Simulation summary

Task: estimate the r2SCAN meta-GGA result for interstitial S in Zr2TiN2 (C2/m) (remark: with one N atom pushed out of its site, with the framework broken).
Answer: binding energy of a single interstitial S atom 0.76 eV